DFT (PBEsol) run on Ni2GeSi in P21, +1.2% biaxial strain in the (001) plane finished: density of states N(E) averaged over approximately E_F ± 0.2 eV = 0.368 states/eV per atom, strain energy E_s = 1.639 meV/atom, mean in-plane stress (negative in compression) = 1.913 GPa